DFT results

Formula  Symmetry  Case  Method  Remark  Result
LiLuS₂  R3̄m, rhombohedral  neutral S-site vacancy (V_S), 28 atoms per supercell, pure elements as reference  GGA-PBEsol  -  formation energy 4.66 eV
Ga₆Te₅Se  -  substitutional Hg impurity at the Ga site (Hg_Ga) (site 2 of 6) in a sheet, 1 in every 18 substituted  r²SCAN  doubtful  CBM depth below vacuum 4.96 eV
Sn₂InSbTe₅  P2₁, monoclinic  -  HSE  -  computed widest gap in the density of states around EF 1.065 eV; computed energy gap between occupied and unoccupied states 1.065 eV
Y5Hf3N8  R-3m  neutral Y vacancy (site 1 of 3), 32-atom cell, from the pure elements  GGA-PBEsol  -  formation energy 5.23 eV
BaSr₂SnO  P4/mmm, tetragonal  -  AM05  -  polycrystalline shear modulus in the Voigt-Reuss-Hill approximation 34.26 GPa; Hill Young's modulus EH 81.85 GPa; largest normal-mode wavenumber at the simulation cell's Brillouin-zone center 242.6 1/cm; mixing energy relative to Ba₃SnO and Sr₃SnO in the Pm3̄m structure 21.81 meV atom⁻¹; isotropic Poisson ratio (VRH) 0.195; vL (polycrystal) 4.173 km/s
(001) Ni₆AuZn₅ surface  P2/m, monoclinic  thickness t = 18.7 Å  BEEF-vdW  -  near-Fermi-level density of states (DOS, window half-width ≈ 0.2 eV) 0.410 states/eV per atom
Ga₁₄CuTe₁₉  R3, rhombohedral  -  HSE  -  computed widest gap in the density of states around EF 0.858 eV; computed energy gap between occupied and unoccupied states 0.000 eV
RuCo₂Cu  I4̄m2, tetragonal  -  GGA-PBEsol  doubtful; without LO-TO splitting  highest optical phonon frequency at Γ 280 1/cm